Simulation summary

TASK predicts that an C atom in an interstitial position near the boundary between nitrided SiO2 and 4H-SiC polar faces (5.5 Å into the amorphous SiO2 from interface 1, the Si face, (0001), of 4H-SiC against nitrided SiO2, bonded to 1 O + 1 Si at charge +2, bonded to 1 O + 2 Si at charge -1) (remark: one site in one model; includes a wider rearrangement of the stack; the same calculation in HSE06 missed its lab check) has an effective correlation energy U (charge +1) of -0.74 eV.

TASK predicts that a vacant Ge site near the boundary between Al2O3 and a Ge(001) substrate (Al2O3/Ge(001) interface 1 at the upper face of the Ge, 4.7 Å deep in Ge, site with Ge coordination number 4) (remark: one site in one model; includes a wider rearrangement of the stack; not converged with the cell's size; the same calculation in HSE06 missed its lab check) has an effective correlation energy U (charge -3) of 0.34 eV.

hybrid DFT (HSE06) predicts that interstitial O atom in the vicinity of the a-Al2O3/a-InGa3Zn2O8 interface (a-Al2O3 side, 3.6 Å from interface 1, nearest neighbors 1 Al and 1 O (q = +1), 4 Al (q = -2)) (remark: one site in one model; this method missed its lab check) has an effective correlation energy U (charge 0) of 1.27 eV and an effective correlation energy U (charge -1) of -0.21 eV.

DFT (r2SCAN) gives interstitial O atom in the vicinity of the a-HfO2/a-In2O3 interface (located 2.4 Å from interface 1 within a-HfO2, at q = +2 bonded to 1 Hf + 2 O, at q = -2 bonded to 2 Hf + 2 In) (remark: one site in one model; the defect moves or rebonds away from this site; its depth differs with its charge; the same calculation in HSE06 missed its lab check) an effective correlation energy U (charge +1) of 0.61 eV.

TASK predicts that a near-interfacial H_i defect in the SiO2-on-Si(001) structure (model #2) (bonded to 2 Si (charge +1) or 1 Si (charge -1), 1.1 Å into Si from interface 1) (remark: one site in one model; includes a wider rearrangement of the stack; its depth differs with its charge; the same calculation in HSE06 missed its lab check) has an effective correlation energy U (charge 0) of -0.02 eV.

DFT (r2SCAN) predicts that interstitial O atom in the vicinity of the a-HfO2/a-Al2O3 interface (in amorphous Al2O3, 0.3 Å from interface 2, coordinated by 2 Al and 1 Hf in charge state 0 and by 2 Al and 1 Hf in charge state -2) (remark: one site in one model; includes a wider rearrangement of the stack; the defect moves or rebonds away from this site; not converged with the cell's size; the same calculation in HSE06 missed its lab check) has an effective correlation energy U (charge -1) of -0.71 eV.

TASK predicts that interstitial O atom in the vicinity of the a-HfO2/a-InGaZn4O7 interface (1.0 Å from interface 2 in a-InGaZn4O7, bonded to 2 O for q = +2 and to 2 Hf + 1 Zn for q = -2) (remark: one site in one model; the defect moves or rebonds away from this site; the same calculation in HSE06 missed its lab check) has an effective correlation energy U (charge +1) of -0.27 eV.

HISS gives a vacancy on a Mo site near the interface of amorphous SiO2 on monolayer MoS2 (3.1 Å deep in single-layer MoS2 (interface 2), S-coordinated site, CN = 6) (remark: one site in one model; includes a wider rearrangement of the stack; the carrier is trapped on other atoms nearby; not converged with the cell's size; the same calculation in HSE06 missed its lab check) an effective correlation energy U (charge 0) of 0.64 eV and an effective correlation energy U (charge -1) of 0.72 eV.